Simulation summary

We ran GGA-PBEsol on SrMnF6 (space group P312, trigonal) and found that its computed band gap Eg is 2.4 eV.